GGA-PBEsol run on wurtzstannite Cu2S4SnZn, gallium dopant on a zinc site, 1 in 4 finished: substitution energy = 0.66 eV
HSE run on Ir2PdSc4Zn (space group R-3m), silver dopant on a zinc site, 1 in 4 (remark: doubtful) finished: substitution energy = 0.30 eV